First-principles data

Compound & Space group & Case & Functional & Energy to exchange two nearby atoms [eV] \\
\hline
tetragonal Cu2MgSiTe4 & I-42m & Cu_Mg + Mg_Cu antisite pair, charge: 0 & r²SCAN+rVV10 & 0.28 \\